First-principles data

## beta-Si₃N₄ (P6₃/m), point defect Oᵢ, defect charge 0, Cs point symmetry
RPBE at r²SCAN's lattice results
d(O–N) at the defect: 1.526 Å